Computed values

[HSE] SnRh₄Sc₂Ge (No. 129): lowest zone-centre optic mode frequency (negative when imaginary) = 67.52 cm^-1
[HSE] Mn2Co3Au3 (Pmmm) (remark: doubtful: it relaxed to a cell whose proportions differ from the given one's by over 8%): lowest zone-centre optic mode frequency (negative when imaginary) = 66.08 cm^-1
[PET-OMat-S (machine-learned potential)] W₂PbBa₃O₆F₈ (No. 1): lowest zone-centre optic mode frequency (negative when imaginary) = 39.01 cm^-1
[r2SCAN+D3(BJ)] C4H12F4O2Se2Sn2 (P-1), at 2 GPa: lowest zone-centre optic mode frequency (negative when imaginary) = 57.59 cm^-1
[PET-OMat-S+D3(BJ) (machine-learned potential)] C12H6Se6 (C2/c), at 2 GPa: lowest zone-centre optic mode frequency (negative when imaginary) = 42.35 cm^-1
[r2SCAN+D3(BJ)] La₂Si₂O₇ (No. 4): lowest zone-centre optic mode frequency (negative when imaginary) = 36.32 cm^-1, orientationally averaged electronic relative permittivity ε_r,∞ = 3.997, isotropically averaged refractive index n(λ → ∞) = 1.999 [measured: La2Si2O7 (phase not stated): refractive index 1.752 (at 589 nm, least principal value)]
[GGA-PBEsol] ordered Cs₁.₅Rb₀.₅Se (No. 115): lowest zone-centre optic mode frequency (negative when imaginary) = 38.37 cm^-1, orientationally averaged electronic relative permittivity ε_r,∞ = 3.617, isotropically averaged refractive index n(λ → ∞) = 1.902
[MACE-MPA-0 (machine-learned potential)] Mg₃Hg₂Se₄Te (No. 44): lowest zone-centre optic mode frequency (negative when imaginary) = 15.58 cm^-1
[PET-OMat-S (machine-learned potential)] GaPd₈Ni₂ (No. 12): lowest zone-centre optic mode frequency (negative when imaginary) = 66.97 cm^-1
[GGA-PBEsol] HgCa₃O (No. 221): lowest zone-centre optic mode frequency (negative when imaginary) = 81.27 cm^-1
[r²SCAN] SrCsH₃ (No. 221): lowest zone-centre optic mode frequency (negative when imaginary) = 68.82 cm^-1
[rVV10] CSe₂ (No. 205), pressure: 1.5 GPa: lowest zone-centre optic mode frequency (negative when imaginary) = 32.30 cm^-1
[SevenNet-0 (machine-learned potential)] MgTiO3 (Cmcm): lowest zone-centre optic mode frequency (negative when imaginary) = -70.04 cm^-1
[PET-MAD-S 1.6 (machine-learned potential)] Hf3TaC4 (Pm-3m): lowest zone-centre optic mode frequency (negative when imaginary) = 123.4 cm^-1
[SevenNet-0 (machine-learned potential)] TiPtNiCd (I-4m2) (remark: doubtful: it relaxed to a cell whose proportions differ from the given one's by over 8%): lowest zone-centre optic mode frequency (negative when imaginary) = 53.46 cm^-1
[PET-OMAD-S (machine-learned potential)] MgCdZn2S4 (I-42m): lowest zone-centre optic mode frequency (negative when imaginary) = 72.94 cm^-1